Calculated properties

Q: What does vdW-DF3-opt2 give for Au2AgNiIn2 [C2] (+3% biaxial strain in the (010) plane, other dimensions held)?
A: The DOS within ~0.2 eV of EF is 0.449 states/eV per atom.

Q: What does PET-OMat-S+D3(BJ) (machine-learned potential) give for Sc2GaAlN4 [P4/mmm]?
A: The formation enthalpy is -1.34 eV atom⁻¹.

Q: What does TPSS give for CsH2PO3S [Cm] (remark: doubtful)?
A: The directionally averaged hole effective mass (harmonic mean) is 4.715 m_0.

Q: What does GAM give for HgZnS2 [I-42d] (at 4.5 GPa)?
A: The min. optical phonon freq. at Γ (imag. as negative) is 38.11 1/cm.

Q: What does PET-OMAD-S (machine-learned potential) give for RuCr4 [I4/m] (+2% biaxial strain in the (001) plane, other dimensions held)?
A: The strain-induced change in total energy is 16.61 meV per atom and the mean in-plane stress (negative in compression) is 10.93 GPa.

Q: What does DFT-r2SCAN give for Ru2Mo2CN [Pm]?
A: The average volume per atom is 11.5 Å3/atom.

Task: estimate the DFT (LDA) result for PbSr2 [Fm-3m].
Answer: formation enthalpy -0.58 eV atom⁻¹

Q: What does DFT-PBEsol give for Al5Ni [C2/m]?
A: The average volume per atom is 14.6 Å3/atom.